Calculated properties

## RbSnAlF₆ (space group P1)
AM05 results
CBM effective mass: 1.13 m₀